According to PET-OMAD-S (machine-learned potential), sodium gold cobalt oxide (Na₃AuCo₄O₈) (Imm2) (remark: doubtful: the cell and its end members may not have kept one structure) has a mixing energy relative to AuCoO₂ and NaCoO₂ in the P63/mmc structure of 43.74 meV/atom.